When an ordered monolayer of the alcohol C4H10O (R-OH → RO* + ½ H2, R = butyl) on bare Pt(111) surface (4.28 × 10¹⁴ molecules/cm², 2 per cell) is calculated with BEEF-vdW on rev-vdW-DF2 geometries (remark: not checked against measurements), the reaction energy per molecule relative to the uncoated surface and gas-phase molecules (negative = favorable) is 0.57 eV and the bare-substrate work function is 5.92 eV.
We ran r2SCAN+rVV10 on rev-vdW-DF2 geometries on an ordered monolayer of the alkyne C10H18 (R-C≡CH → RCC* + ½ H2, R = octyl) on clean (110) facet of NiAl (4.33 × 10¹⁴ molecules/cm², 1 per cell) (remark: not checked against measurements) and found that its reaction energy per molecule relative to the uncoated surface and gas-phase molecules (negative = favorable) is -2.11 eV and its bare-substrate work function is 4.90 eV.
We ran BEEF-vdW on rev-vdW-DF2 geometries on an ordered monolayer of the amine C12H27N (R-NH2 → RNH2*, R = dodecyl) on bare Ru(10-10) surface (3.49 × 10¹⁴ molecules/cm², 2 per cell) (remark: not checked against measurements) and found that its reaction energy per molecule relative to the uncoated surface and gas-phase molecules (negative = favorable) is -1.62 eV and its bare-substrate work function is 4.96 eV.
When an ordered monolayer of the amine C10H6F17N (R-NH2 → RNH2*, R = 1H,1H,2H,2H-perfluorodecyl) on bare RuAl(110) (2.66 molecules per nm², 1 per cell) is calculated with optB88-vdW on rev-vdW-DF2 geometries (remark: not checked against measurements; r2SCAN+rVV10's magnetism here may be an artefact), the reaction energy per molecule relative to the uncoated surface and gas-phase molecules (negative = favorable) is -2.21 eV.
We ran BEEF-vdW on rev-vdW-DF2 geometries on an ordered monolayer of the thiol C18H38S (R-SH → RS* + H*, R = octadecyl, H* on a surface anion) on clean hexagonal La₂O₃(0001) (3.74 × 10¹⁴ molecules/cm², 2 per cell) (remark: not checked against measurements; includes a rearrangement of the surface) and found that its reaction energy per molecule relative to the uncoated surface and gas-phase molecules (negative = favorable) is -2.26 eV.
When an ordered monolayer of the amine C18H39N (R-NH2 → RNH2*, R = octadecyl) on bare Cu(110) surface (4.46 × 10¹⁴ molecules/cm², 2 per cell) is calculated with rev-vdW-DF2 (remark: not checked against measurements; a thicker slab binds a little more weakly), the reaction energy per molecule relative to the uncoated surface and gas-phase molecules (negative = favorable) is -2.25 eV and the area-normalised energy of reaction between the uncoated substrate and the vapour (negative when exothermic) is -10.1 eV/nm².
When an ordered monolayer of the alkyne C8H6 (R-C≡CH → RCC* + ½ H2, R = phenyl) on bare TiN(100) (4.48 molecules per nm², 2 per cell) is calculated with r2SCAN+rVV10 on rev-vdW-DF2 geometries (remark: not checked against measurements), the reaction energy per molecule relative to the uncoated surface and gas-phase molecules (negative = favorable) is -0.87 eV and the bare-substrate work function is 2.78 eV.
We ran BEEF-vdW on rev-vdW-DF2 geometries on an ordered monolayer of the amine C10H6F17N (R-NH2 → RNH2*, R = 1H,1H,2H,2H-perfluorodecyl) on bare tetragonal SrTiO3(001), SrO-ended (1.65 × 10¹⁴ molecules/cm², 1 per cell) (remark: not checked against measurements) and found that its reaction energy per molecule relative to the uncoated surface and gas-phase molecules (negative = favorable) is -1.38 eV.